HfO6Sr2Ta (Fm-3m) by r2SCAN meta-GGA → V/N 13.5 A^3/atom
Cl6KNaNp (P-31c) by r²SCAN+U → average K Bader charge 0.89 e, average Na Bader charge 0.89 e, average Np Bader charge 2.37 e, average Cl Bader charge -0.69 e
C (Fmmm) by r²SCAN+rVV10 → ε1 at 633 nm 4.6, imaginary relative permittivity (2nk) at 633 nm 5.8
Ca2SSe (R-3m) by r2SCAN meta-GGA → n(Se 4p) per atom summed over filled states 5.4, VBM-referenced center of mass of the occupied Se 4p partial DOS -1.39 eV, n(S 3p) per atom summed over filled states 5.4, VBM-referenced center of mass of the occupied S 3p partial DOS -1.76 eV
MnRh2Zr3 (Cmmm) by r2SCAN meta-GGA → Zr 4d projected DOS at the Fermi level (states/eV per Zr atom) 0.82, Mn 3d projected DOS at the Fermi level (states/eV per Mn atom) 0.81, Rh 4d projected DOS at the Fermi level (states/eV per Rh atom) 0.53
Al8Cr4Tb (I4/mmm) by r2SCAN meta-GGA → N(EF) 0.28 per eV per atom
BaF6Zr (R-3) by HSE06 hybrid DFT → calculated band gap 8.96 eV
Au3GaMg2 (P-3m1) by r2SCAN meta-GGA → lightness in the CIE L*a*b* color space 92, CIELAB red-green coordinate a* -1, b* coordinate in CIELAB colour space 0.00, CIE 1976 a,b chroma 1
YBi4S7 (Cm) by r²SCAN+rVV10 → single-crystal elastic constant C46 2.8 GPa
Mg2RuSn (P63/mmc) by r2SCAN meta-GGA → single-crystal elastic constant C11 181 GPa, single-crystal elastic constant C12 105 GPa, single-crystal elastic constant C13 41.0 GPa, single-crystal elastic constant C33 123 GPa, single-crystal elastic constant C44 31.6 GPa
As2Co2Th (P4/nmm) by r2SCAN meta-GGA → Co–As nearest-neighbor distance 2.33 Å, Th–Co nearest-neighbor distance 3.08 Å
Pb2ZnPuO8 (C2/m) by r2SCAN meta-GGA → magnetic moment 0.00 μ_B/atom
Ni2Pt (Cm) by r2SCAN meta-GGA → magnetic moment 0.66 μ_B/atom
Ca2AgGa (Amm2) by r2SCAN meta-GGA → imaginary part of the interband dielectric function at 3 eV 5.2, imaginary part of the interband dielectric function at 5 eV 3.4
Li2S3Sn2 (C2/m) by HSE06 hybrid DFT → calculated minimum direct band gap 1.22 eV, bandgap calculated with spin–orbit coupling (SOC) 0.85 eV, calculated direct gap Eg,dir with spin-orbit coupling included 1.19 eV
AsNV3 (Cmcm) by r2SCAN meta-GGA → unscreened Drude plasma energy 3.06 eV, minimum unscreened ħω_p over polarizations 2.91 eV, ħω of the lowest plasmon 20.84 eV, solar absorptance at zero transmittance 42 %, T_vis of a 10 nm film 20 %, width of the energy range where the principal components of Re ε differ in sign 0.00 eV